Computed values

| Crystal | Case | Functional | Remark | Binding energy (positive if bound) relative to 2 separate atoms of interstitial H 7.6 Å into the amorphous HfSiO4 (Fermi level at mid-gap of Si) [eV] | Binding energy (positive if bound) relative to 2 separate atoms of interstitial H 7.6 Å into the amorphous HfSiO4 (Fermi level at the CBM of Si) [eV] |
|---|---|---|---|---|---|
| an O vacancy with added 2 H near the interface of HfSiO4 on Si(001) | 0.4 Å into the amorphous HfSiO4 from interface 1, the upper (001) face of Si against HfSiO4 | HSE | one site in one model; the passivant doesn't stay bonded at the defect; not checked against measurements | 1.36 | 0.47 |